Calculated properties

When the aqueous equilibrium [Fe(H2O)6]³⁺ + C8H4O4²⁻ ⇌ [Fe(C8H4O4)(H2O)4]⁺ + 2 H2O (ligand, in any protonation state: phthalate) is calculated with r2SCAN-D4/SMD//B3LYP-D4 with no outer waters (remark: the same calculation in ωB97M-V/SMD missed its lab check; the method's mean absolute error on like measurements is 10.1 log units), the log₁₀ K_bind (25 °C) is 26.8.

We ran HISS on P on Si's site with added H near the HfO₂/SiO₂/Si₀.₇₅Ge₀.₂₅(001) interface, with Si₀.₇₅Ge₀.₂₅ strained to Si (7.3 Å into the Si0.75Ge0.25 from interface 1, the upper (001) face of Si0.75Ge0.25 against SiO2) (remark: one site in one model; a metastable level in HSE06; the passivant doesn't stay bonded at the defect; its depth differs with its charge; the same calculation in HSE06 missed its lab check) and found that its energy of the +1/0 transition level relative to the valence-band edge of Si₀.₇₅Ge₀.₂₅ is 0.15 eV.

When the gas-phase dissociative electron attachment e⁻ + RuH(iPr-amd)(CO)2 → Ru(iPr-amd)(CO)2 + H⁻ (iPr-amd: N,N'-diisopropylacetamidinato) is calculated with r2SCAN-D4//ωB97X-D3(BJ) (remark: not checked against measurements), the thermochemical threshold at 0 K is 2.15 eV.

When a Si dangling bond (backed by three C) with added Br near the interface of nitrided SiO2 on the polar faces of 4H-SiC (0.7 Å into the 4H-SiC from interface 1, the Si face, (0001), of 4H-SiC against nitrided SiO2) is calculated with HSE (remark: one site in one model; the site was built around H, so may be tight; a lower structure may be missing; its depth differs with its charge; not checked against measurements), the reaction energy of defect passivation against molecular Br₂, with the Fermi level half the band gap above the 4H-SiC valence band edge (positive if endothermic, negative if exothermic) is -2.07 eV and the passivation energy ΔE_pass with HBr as precursor and 1/2 H₂ as by-product (negative = exothermic), E_F at midgap of 4H-SiC is -1.52 eV.